First-principles data

Compound & Space group & Theory & Result \\
\hline
WMo3TeS4Se3 & Pm & r²SCAN+rVV10 & ρ 6.640 g/cm³; mean distance to the closest neighbouring atom 2.460 Å; a 5.640 Å; cell parameter along the b axis 3.268 Å; c 13.09 Å; β angle of the conventional unit cell 91.54 degrees \\
Pd3PtS4 & Fmmm, #69 & r2SCAN meta-GGA & ρ 7.095 g/cm³; mean distance to the closest neighbouring atom 2.324 Å; a 6.990 Å; cell parameter along the b axis 6.992 Å; c 12.31 Å; mean nearest-neighbour (NN) distance of platinum for a coordination number of 4 2.320 Å \\
Rb2B2SeS5 & P2_1, #4 & r2SCAN meta-GGA & ρ 2.931 g/cm³; mean distance to the closest neighbouring atom 2.231 Å; a 5.836 Å; cell parameter along the b axis 12.11 Å; c 7.135 Å; β angle of the conventional unit cell 104.1 degrees \\
ZrTa3C4 & Pm-3m & DFT (PBE) & ρ 12.20 g/cm³; mean distance to the closest neighbouring atom 2.264 Å; a 4.529 Å; mean nearest-neighbour (NN) distance of tantalum for a coordination number of 6 2.264 Å; mean nearest-neighbour (NN) distance of zirconium for a coordination number of 6 2.264 Å \\
Ir4Ni3PdGe3Si5 & Pm, #6 & DFT (PBEsol) & ρ 10.52 g/cm³; mean distance to the closest neighbouring atom 2.373 Å; a 5.985 Å; cell parameter along the b axis 3.485 Å; c 10.67 Å; β angle of the conventional unit cell 90.13 degrees \\
SiGe3 & P3m1, #156 & DFT (PBE) & ρ 4.447 g/cm³; mean distance to the closest neighbouring atom 2.451 Å; a 4.006 Å; c 6.608 Å; mean nearest-neighbour (NN) distance of silicon for a coordination number of 4 2.446 Å; mean nearest-neighbour (NN) distance of germanium for a coordination number of 4 2.467 Å \\
Ti5Ni3Si8 & Pm, #6 & DFT (PBEsol) & ρ 4.957 g/cm³; mean distance to the closest neighbouring atom 2.385 Å; a 6.214 Å; cell parameter along the b axis 3.660 Å; c 9.479 Å; β angle of the conventional unit cell 96.04 degrees \\
Mg2AlTaO6 & Fm-3m, #225 & DFT (PBE) & ρ 5.265 g/cm³; mean distance to the closest neighbouring atom 2.035 Å; a 7.633 Å; mean nearest-neighbour (NN) distance of magnesium for a coordination number of 12 2.699 Å \\